{"compound": "HgCd5S3Te3", "space_group": "#8", "system": "-1.6% biaxial strain parallel to (001)", "method": "DFT-HSE06", "computed electronic band gap [eV]": 1.1}
{"compound": "CrZnRbF6", "space_group": "#149", "method": "DFT (LDA)", "computed electronic band gap [eV]": 2.0}
{"compound": "Pb5Au2", "space_group": "#166", "system": "0.5 GPa", "method": "r²SCAN-L", "computed electronic band gap [eV]": 0.0}
{"compound": "ordered AgCuAl0.5In0.5GaSe2Te2", "space_group": "#5", "system": "+2% biaxial strain parallel to (100)", "method": "DFT-HSE06", "computed electronic band gap [eV]": 1.1}
{"compound": "PbNi6Ti", "space_group": "#123", "system": "in the TiNi6Ge lattice", "method": "DFT-HSE06", "computed electronic band gap [eV]": 0.0}
{"compound": "Ag2SrGeS2Se2", "space_group": "#1", "system": "-3% biaxial strain parallel to (010)", "method": "B3LYP", "computed electronic band gap [eV]": 1.6}
{"compound": "PdCaO3", "space_group": "#194", "system": "12 GPa", "method": "DFT-HSE06", "computed electronic band gap [eV]": 3.0}
{"compound": "HfGa2MgO6", "space_group": "#146", "method": "r²SCAN0", "computed electronic band gap [eV]": 6.6}
{"compound": "PdRuV6", "space_group": "#200", "method": "DFT-r2SCAN", "computed electronic band gap [eV]": 0.0}
{"compound": "VZrTiS6", "space_group": "#156", "method": "r²SCAN+rVV10", "computed electronic band gap [eV]": 0.0}
{"compound": "InHgAsSe", "space_group": "#160", "system": "shear strain of +2.25% between the [1-100] and [11-20] directions", "method": "DFT-r2SCAN", "computed electronic band gap [eV]": 0.0}
{"compound": "Mo2ZrO8", "space_group": "#164", "system": "uniaxial [11-20] strain of +2%", "method": "DFT-HSE06", "remark": "doubtful: the cells may differ in a second way, such as a distortion that only some of them made, so their differences needn't come from the stated change", "computed electronic band gap [eV]": 4.3}
{"compound": "Zn4TaSc", "space_group": "#186", "method": "HISS", "computed electronic band gap [eV]": 0.0}
{"compound": "CaCu4In", "space_group": "F-43m", "system": "at 4 GPa", "method": "MS1", "computed electronic band gap [eV]": 0.0}
{"compound": "ordered Mg0.25Zn0.75S0.5Se0.5", "space_group": "#42", "method": "revPBE0", "computed electronic band gap [eV]": 3.7}
{"compound": "CuAu-ordered InCuS2", "system": "+1.6% biaxial strain parallel to (001)", "lab value": "unstrained InCuS2 (chalcopyrite, I-42d): band gap = 1.5 eV (298 K)", "method": "DFT-r2SCAN", "computed electronic band gap [eV]": 0.3}
{"compound": "ordered W0.5Mo0.5O3", "space_group": "#160", "system": "-1% biaxial strain parallel to (0001)", "method": "r²SCAN0", "computed electronic band gap [eV]": 4.3}
{"compound": "Al5PSb4", "space_group": "R3m", "method": "OFR2", "computed electronic band gap [eV]": 0.5}
{"compound": "MnHfC", "space_group": "#189", "system": "-0.8% biaxial strain parallel to (0001)", "method": "revTPSS", "computed electronic band gap [eV]": 0.0}
{"compound": "ScNaS2", "space_group": "#166", "system": "uniaxial [11-20] strain of +3%", "method": "QSGW", "computed electronic band gap [eV]": 3.8}
{"compound": "ordered AlP0.5Sb0.5", "space_group": "#122", "method": "M06-2X", "computed electronic band gap [eV]": 3.7}
{"compound": "trirutile Ta2NiO6", "method": "r²SCAN+rVV10", "computed electronic band gap [eV]": 2.3}
{"compound": "C4H6N2Te2Ge", "space_group": "Pmmn", "method": "optPBE-vdW", "computed electronic band gap [eV]": 2.8}
{"compound": "HgAg3Ti4Zr4", "space_group": "#107", "method": "DFT-HSE06", "computed electronic band gap [eV]": 0.0}
{"compound": "Zn2MgSe3", "space_group": "#164", "method": "DFT (LDA)", "computed electronic band gap [eV]": 0.0}
{"compound": "rock-salt BaO", "space_group": "#225", "system": "shear strain of +1.5% between the [001] and [110] directions", "lab value": "unstrained BaO (cubic, Fm-3m): band gap = 3.8 eV (300 K)", "method": "sX-LDA", "computed electronic band gap [eV]": 2.8}
{"compound": "LiO2Br", "space_group": "#63", "system": "in the LiO2Cl lattice", "method": "HSE06+D3(BJ)", "computed electronic band gap [eV]": 3.2}
{"compound": "Ti5Sc3N8", "space_group": "#166", "system": "uniaxial ε_[1-100] = +2%, ε_⊥ = 0", "method": "DFT-r2SCAN", "computed electronic band gap [eV]": 0.0}
{"compound": "InSbF6", "space_group": "C2/m", "system": "-1.5% uniaxial strain along [100]", "method": "B3LYP", "computed electronic band gap [eV]": 4.6}
{"compound": "C10H8I2N2Pt", "space_group": "#15", "method": "HSE06+D3", "computed electronic band gap [eV]": 2.6}
{"compound": "LiLaSrSTe2", "space_group": "#63", "method": "DFT-HSE06", "computed electronic band gap [eV]": 1.7}
{"compound": "Ta3NbO6", "space_group": "P-1", "system": "+2.4% uniaxial strain along [100], other dimensions held", "method": "DFT-HSE06", "computed electronic band gap [eV]": 0.9}